Simulation summary

Crystal & Space group & Method & Net magnetic moment [μB/atom] \\
\hline
vysotskite (PdS) & P42/m & HSE06 hybrid DFT & 0.0 \\